{"compound": "4H-silicon carbide", "system": "Zn_Si, 4H polytype, hexagonal (h) Si site, charge -1, 1 unpaired electron, no free-carrier scattering, 1e20 defects/cm³, 300 K, relaxation-time approximation", "method": "HSE06 (partly with r2SCAN force constants) + T-matrix and Boltzmann transport", "remark": "the same calculation in r2SCAN missed its lab check on dopants that give free carriers; the defect's scattering is probably a little low; leaves out scattering by the defect's spin or reorientation; rough, as its electronic state depends on the k-points", "phonon frequency (below which 50% of the heat is carried) [THz]": 2.6, "phonon mean free path (below which 50% of the heat is carried) [nm]": 1800}
{"compound": "wurtzite ZnO", "space_group": "P63mc", "system": "Ca on Zn's site", "method": "DD-RSH-CAM", "remark": "this charge state isn't settled", "distance from the Ca atom to its nearest neighbour, O (charge +2) [Å]": 2.12, "displacement of the Ca atom from the lattice site (charge +2) [Å]": 0.80}
{"compound": "wurtzite aluminum nitride", "system": "Ca_Al–Ca_Al complex, in its lowest form at each charge", "method": "DFT (r2SCAN)", "remark": "the spin is unsure; not checked against measurements", "transition level above valence band (+1/0) [eV]": 0.17, "pressure coefficient of the transition level's height above the valence band (+1/0) [meV/GPa]": -2, "pressure coefficient of the transition level's depth below the conduction band (+1/0) [meV/GPa]": 44}
{"compound": "freestanding (001)-oriented Hf₀.₅Zr₀.₅O₂ thin film 6 cation layers thick, cut from the ferroelectric orthorhombic Pca2_1 phase", "system": "polar axis c, Hf and Zr in alternate planes, 1×2 cell, with 2 × (OH⁻ added on the positive face and H⁺ added on the negative face), doped with 2 Sm for Hf and 1 O vacancy per 53 Å² cell, dopants in the middle layers", "method": "r2SCAN on r2SCAN+rVV10 geometries", "remark": "not checked against measurements; the doped film is only metastable; includes a rearrangement of a face; sensitive to the arrangement of H; its sign can depend on which middle layer the dopants took", "change on doping in the vacuum-level step (polarization's positive face minus polarization's negative face) [eV]": -1.14}
{"compound": "zinc-blende gallium arsenide", "space_group": "F4̄3m", "system": "Si_As–Zn_Ga complex, charge -1, spin 1/2, about C3v symmetry, nucleus: As with 4 Ga at 2.45 to 2.48 Å, 3.95 Å from the atom with the most spin, mean of 3 alike", "method": "r2SCAN on HSE06 geometries", "net spin on the atom (in its Voronoi cell) [electrons]": 0.042}
{"compound": "monoclinic hafnium oxide", "space_group": "P2₁/c", "system": "N_O–V_O complex, on the O site with 4 Hf neighbours at a mean 2.20 Å and the O site with 3 Hf neighbours at a mean 2.08 Å, net spin 0 μB at charge +1 and 1 μB at charge 0", "method": "hybrid DFT (HSE06)", "transition level above valence band (+1/0) [eV]": 4.06, "transition level below conduction band (+1/0) [eV]": 1.66}
{"compound": "HfO₂ (polar orthorhombic, No. 29) doped with Sr and W on 3.12% and 3.12% of the cation sites respectively", "system": "stress-free, one quasi-random Hf30SrWO64 cell, single domain, axis 1 the long one and 3 along the polarization as counted from fluorite", "method": "DFT (LDA)", "remark": "not checked against measurements", "elastic constant C44 [GPa]": 92, "elastic constant C55 [GPa]": 95, "elastic constant C66 [GPa]": 136}
{"compound": "aqueous conversion of [VO(C5H7O2)(H2O)3]⁺ (distorted octahedral, doublet, ligand bound by 2 carbonyl O) to [VO(C5H7O2)(H2O)2]⁺ (square pyramidal, doublet, ligand bound by 2 carbonyl O)", "system": "balanced by liquid water; ligand, in any protonation state: acetylacetonate", "method": "r2SCAN-D4/SMD//B3LYP-D4 with no outer waters", "remark": "not checked against measurements", "standard Gibbs energy change at 25 °C [kJ/mol]": 5.6}
{"compound": "gaseous MgCp(NHtBu)", "system": "name: (tert-butylamido)(cyclopentadienyl)magnesium", "method": "binary-encounter-Bethe (BEB) theory on Hartree-Fock orbitals with an ωB97M-V threshold", "remark": "not checked against measurements", "electron energy at the peak of the ionization cross section [eV]": 72}
{"compound": "Ge–N bond cleavage in GeF₃-NH₂ (a cluster model of an oxidized germanium nitride surface) by HCl in aqueous solution", "system": "3 further explicit waters, etchant at 1 mol/L, its parts already together, associative path", "method": "ωB97M-V/SMD//B3LYP-D4", "remark": "this method missed its lab check", "Gibbs energy of the reactant complex relative to the separated reactants (25 °C) [kJ/mol]": 28.0, "Gibbs energy of the first intermediate relative to the separated reactants (adduct, 25 °C) [kJ/mol]": -19.5, "Gibbs energy of the second intermediate relative to the separated reactants (adduct, 25 °C) [kJ/mol]": -46.3, "Gibbs energy of the third transition state relative to the separated reactants (Ge-O forms, 25 °C) [kJ/mol]": -43.0, "Gibbs energy of the third intermediate relative to the separated reactants (adduct, 25 °C) [kJ/mol]": -90.9, "Gibbs energy of the fourth transition state relative to the separated reactants (Ge-N breaks and 3 H transfers, 25 °C) [kJ/mol]": -5.1}
{"compound": "amorphous InGaZnO4", "system": "In atom (bonded to 5 O; 3.04 Å from the defect) at an O vacancy with one H 2.3 Å away (charge +1; as H on metal; the missing O was bonded to 1 In, 1 Ga and 2 Zn; the metals nearest to the vacant site are Ga at 2.0 Å, Zn at 2.2 Å, Zn at 2.4 Å, In at 3.0 Å and Ga at 3.1 Å)", "method": "DFT (r2SCAN)", "remark": "such values missed their lab check, which had only other elements; a learned potential made the glass", "quadrupole coupling C_Q of ¹¹⁵In [MHz]": -182, "field-gradient asymmetry η": 0.47}
{"compound": "pristine Mo(110)", "system": "band of the symmetric Mo-N stretch of NH2 bonded to two Mo (2 modes per cell) at the reacting site after the step N2H4 → NH2* + NH2* (N2H4 dissociates at its N-N bond), 1.1 nm² cell", "method": "rev-vdW-DF2", "remark": "not checked against measurements; the product may have lower forms", "infrared intensity (per cell, field normal to the surface) [km/mol]": 1.5}